Calculated properties

GGA-PBEsol predicts that AlSi2O6 [C222] (-2% biaxial strain in the (001) plane) has a maximum distance from O to its first-shell neighbors of 1.733 Å and a strain perpendicular to the (001) plane of 2.737 %.
GGA-PBE predicts that InGa2Al3Sb6 [P31m] (uniaxial strain ∥ [0001]: -3.6%) (remark: doubtful: the gap is so narrow that the bands may be inverted) has a hole effective mass mh* harmonically averaged over directions of 0.352 m_e.